Computed values

formula, symmetry, functional, result
Zr2CoNi, P-1, r2SCAN meta-GGA, L* value 80; a* coordinate in CIELAB color space 0.00; b* (CIELAB color) 3; C*ab 3
Zn2PdZr, "P21/m, No. 11", r2SCAN meta-GGA, volume per atom 16 Å3/atom
C15H16BrNO5, "P-1, No. 2", r2SCAN+rVV10, mean Bader atomic volume of carbon 9.6 Å^3; mean Bader atomic volume of hydrogen 6.3 Å^3; mean Bader atomic volume of oxygen 16.1 Å^3; mean Bader atomic volume of nitrogen 6.6 Å^3; mean Bader atomic volume of bromine 35.8 Å^3
Ba3La2C5O15F2, "C2/m, No. 12", r2SCAN meta-GGA, elastic tensor component C44 35.3 GPa; elastic tensor component C55 25.6 GPa; elastic tensor component C66 31.1 GPa; elastic tensor component C15 0.9 GPa; elastic tensor component C25 9.6 GPa; elastic tensor component C35 1.9 GPa